Computed values

DD-r²SCAN predicts that diffusion of O-site S via O vacancies in theta-aluminum oxide (path: the lowest for long-range travel along one line, charge 0) (remark: not checked against measurements) has a lowest principal value of the migration dipole tensor, P_saddle − ⟨P_ground⟩ with the ground state averaged over its orientations (positive when it dilates the lattice) of 0.6 eV, a middle eigenvalue of ΔP = P_saddle − ⟨P_ground state⟩, with ⟨ ⟩ the average over orientations (positive for lattice expansion) of 6.5 eV and a ΔP_max, largest principal elastic dipole of the transition state after subtracting the orientation-averaged ground-state dipole (positive for dilatation of the crystal) of 14.8 eV.